First-principles data

Cu(100) with a c(2×2) Cl overlayer at half-monolayer coverage in fourfold hollows, reaction MoO2Cl2 → MoOCl2* + O*, 10 Pa gas pressure, 1.01 nm² cell
functional: transition-state theory on r2SCAN+rVV10
remark: this method missed its lab check on sticking probabilities; the product can fall back, so it assumes a further step that takes 1 s; with estimated vibrations
log10 of the site-normalised net rate (s⁻¹) at 150 °C, parallel reactions not considered: -29.7
log10 of the site-normalised net rate (s⁻¹) at 250 °C, parallel reactions not considered: -26.4
log10 of the site-normalised net rate (s⁻¹) at 350 °C, parallel reactions not considered: -24.1
log10 of the site-normalised net rate (s⁻¹) at 450 °C, parallel reactions not considered: -22.5

bare W(110) slab, reaction Hf(NMe2)4 → C8H23HfN4* + H* (by C-H scission; Hf(NMe2)4 = tetrakis(dimethylamido)hafnium) at a full inhibitor layer of phenol (bound by phenol → C6H5O* + ½ H2; 2.7 per nm²), 10 Pa gas pressure, 1.48 nm² cell
functional: transition-state theory on optB88-vdW//r2SCAN+rVV10
remark: not checked against measurements; a product has no bond to the surface, and might desorb; assumes that the H is carried off; with estimated vibrations
log10 of the site-normalised net rate (s⁻¹) at 150 °C, parallel reactions not considered: -1.7
log10 of the site-normalised net rate (s⁻¹) at 250 °C, parallel reactions not considered: -2.6
log10 of the site-normalised net rate (s⁻¹) at 350 °C, parallel reactions not considered: -3.3

hydroxylated monoclinic ZrO₂(1̄11) with 4.5 bridging OH nm⁻², reaction Ru(acac)2(CO)2 → RuC12H14O6* (in which its C bonds to the surface's O; Ru(acac)2(CO)2 = bis(acetylacetonato)dicarbonylruthenium), 10 Pa gas pressure, 1.33 nm² cell
functional: transition-state theory on rev-vdW-DF2//r2SCAN+rVV10
remark: this method missed its lab check on sticking probabilities; crowded by its periodic images; includes a rearrangement of the surface; the adsorbed molecule has a nearly broken bond; the saddle may be that of another motion; with estimated vibrations
log10 of the site-normalised net rate (s⁻¹) at 150 °C, parallel reactions not considered: -18.2
log10 of the site-normalised net rate (s⁻¹) at 250 °C, parallel reactions not considered: -14.4
log10 of the site-normalised net rate (s⁻¹) at 350 °C, parallel reactions not considered: -12.6
log10 of the site-normalised net rate (s⁻¹) at 450 °C, parallel reactions not considered: -11.4

NH-covered TiN(111) with one group on every site that the next nitrogen layer would occupy, reaction N-H* + MoF6 → N-MoF5* + HF, 10 Pa gas pressure, 0.93 nm² cell
functional: transition-state theory on r2SCAN+rVV10
remark: this method missed its lab check on sticking probabilities; crowded by its periodic images; the adsorbed molecule is an ion
log10 of the site-normalised net rate (s⁻¹) at 150 °C, parallel reactions not considered: -7.9
log10 of the site-normalised net rate (s⁻¹) at 250 °C, parallel reactions not considered: -4.3
log10 of the site-normalised net rate (s⁻¹) at 350 °C, parallel reactions not considered: -1.9
log10 of the site-normalised net rate (s⁻¹) at 450 °C, parallel reactions not considered: -0.1

β-Si3N4(0001) with 6.0 OH and 6.0 NH per nm², carrying the product of Mo(cht)(CO)3 → Mo(cht)(CO)2* + CO, reaction Mo(cht)(CO)2* + H2 → Mo(cht)(CO)(H2)* + CO, 10 Pa gas pressure, 1.50 nm² cell
functional: transition-state theory on rev-vdW-DF2//r2SCAN+rVV10
remark: not checked against measurements; a lower path may exist; the precursor's own reaction is doubtful; the slab has a lower form
log10 of the site-normalised net rate (s⁻¹) at 150 °C, parallel reactions not considered: -16.5
log10 of the site-normalised net rate (s⁻¹) at 250 °C, parallel reactions not considered: -12.8
log10 of the site-normalised net rate (s⁻¹) at 350 °C, parallel reactions not considered: -10.3
log10 of the site-normalised net rate (s⁻¹) at 450 °C, parallel reactions not considered: -8.4

bare Ru(0001) slab, reaction Ru(EtCp)2 → C14H17Ru* + H* (by C-H scission; Ru(EtCp)2 = bis(ethylcyclopentadienyl)ruthenium) at a full inhibitor layer of butyltrihydroxysilane (bound by Si(nBu)(OH)3 → SiC4H11O3* + ½ H2; 5.1 per nm²), 10 Pa gas pressure, 1.57 nm² cell
functional: transition-state theory on r2SCAN+rVV10
remark: not checked against measurements; from a constrained structure, not a true saddle; the final products' energy is unknown; with estimated vibrations
log10 of the site-normalised net rate (s⁻¹) at 150 °C, parallel reactions not considered: -49.3
log10 of the site-normalised net rate (s⁻¹) at 250 °C, parallel reactions not considered: -40.2
log10 of the site-normalised net rate (s⁻¹) at 350 °C, parallel reactions not considered: -33.9

silicon (100)-(2×1) surface in which every dimer carries one OH group and one hydrogen atom (OH always on the same side of the row), reaction O-[C3H9Si]* + Hf(NMe2)4 → O-Hf(NMe2)3* + [C3H9Si]NMe2 (Hf(NMe2)4 = tetrakis(dimethylamido)hafnium) at a full inhibitor layer of (dimethylamino)trimethylsilane (bound by SiMe3(NMe2) + H* → SiC3H9* + C2H7N; 3.4 per nm²), 10 Pa gas pressure, 1.18 nm² cell
functional: transition-state theory on r2SCAN+rVV10
remark: not checked against measurements; from a constrained structure, not a true saddle; the final products' energy is unknown; with estimated vibrations
log10 of the site-normalised net rate (s⁻¹) at 150 °C, parallel reactions not considered: -51.3
log10 of the site-normalised net rate (s⁻¹) at 250 °C, parallel reactions not considered: -42.5
log10 of the site-normalised net rate (s⁻¹) at 350 °C, parallel reactions not considered: -36.6

amorphous SiO2 with 4.1 OH per nm², reaction O-H* + Mo(MeCp)(CO)2(NO) → O-Mo(CO)2(NO)* + MeCpH (Mo(MeCp)(CO)2(NO) = dicarbonyl(methylcyclopentadienyl)(nitrosyl)molybdenum) at a full inhibitor layer of (dimethylamino)trimethylsilane (bound by SiMe3(NMe2) + H* → SiC3H9* + C2H7N; 2.8 per nm²), less one molecule per cell,, 1.45 nm² cell, gas at 10 Pa
functional: transition-state theory on HSE06-D3(BJ)//r2SCAN+rVV10
remark: not checked against measurements; from a constrained structure, not a true saddle; includes a rearrangement of the surface; one patch of a glass that a learned potential made; the slab has a lower form; with estimated vibrations
log10 of the site-normalised net rate (s⁻¹) at 150 °C, parallel reactions not considered: -8.5
log10 of the site-normalised net rate (s⁻¹) at 250 °C, parallel reactions not considered: -7.1
log10 of the site-normalised net rate (s⁻¹) at 350 °C, parallel reactions not considered: -6.1

amorphous HfO₂ with 6.7 OH/nm², reaction [C8H11O2Si]* + HfCp(NMe2)3 → NMe2* + [C8H11O2Si]Hf(C5H5)(NMe2)2* (HfCp(NMe2)3 = (cyclopentadienyl)tris(dimethylamido)hafnium) at a full inhibitor layer of trimethoxy(phenyl)silane (bound by SiPh(OMe)3 + H* → SiC8H11O2* + CH4O; 2.5 per nm²), 10 Pa gas pressure, 1.19 nm² cell
functional: transition-state theory on HSE06-D3(BJ)//r2SCAN+rVV10
remark: not checked against measurements; from a constrained structure, not a true saddle; one patch of a glass that a learned potential made; the final products' energy is unknown; with estimated vibrations
log10 of the site-normalised net rate (s⁻¹) at 150 °C, parallel reactions not considered: -48.5
log10 of the site-normalised net rate (s⁻¹) at 250 °C, parallel reactions not considered: -40.6
log10 of the site-normalised net rate (s⁻¹) at 350 °C, parallel reactions not considered: -35.3

bare Mo(110), reaction Si(OH)(OtBu)3 → Si(OtBu)3* + OH* (Si(OH)(OtBu)3 = tris(tert-butoxy)(hydroxy)silane) at a full inhibitor layer of aniline (bound by aniline → C6H6N* + ½ H2; 2.6 per nm²), less one molecule per cell,, 1.54 nm² cell, gas at 10 Pa
functional: transition-state theory on optB88-vdW//r2SCAN+rVV10
remark: not checked against measurements; from a constrained structure, not a true saddle; the product can fall back, so it assumes a further step that takes 1 s; with estimated vibrations
log10 of the site-normalised net rate (s⁻¹) at 150 °C, parallel reactions not considered: -7.7
log10 of the site-normalised net rate (s⁻¹) at 250 °C, parallel reactions not considered: -6.0
log10 of the site-normalised net rate (s⁻¹) at 350 °C, parallel reactions not considered: -7.6

a-MoO₃ with 4.1 OH/nm² (Mo native oxide model), reaction MoCl5 → MoCl4* + Cl* at a full inhibitor layer of bis(dimethylamino)dimethylsilane (bound by SiMe2(NMe2)2 + H* → SiC4H12N* + C2H7N; 2.0 per nm²), less one molecule per cell,, 10 Pa gas pressure, 1.46 nm² cell
functional: transition-state theory on HSE06-D3(BJ)//r2SCAN+rVV10
remark: not checked against measurements; a surface atom is drawn up, over an unknown barrier; its electronic state is in doubt; one patch of a glass that a learned potential made; the product can fall back, so it assumes a further step that takes 1 s; the reference layer relaxed to a lower form; the top may be a constrained point on the way into the layer; with estimated vibrations
log10 of the site-normalised net rate (s⁻¹) at 250 °C, parallel reactions not considered: -5.3
log10 of the site-normalised net rate (s⁻¹) at 400 °C, parallel reactions not considered: -6.9
log10 of the site-normalised net rate (s⁻¹) at 550 °C, parallel reactions not considered: -8.1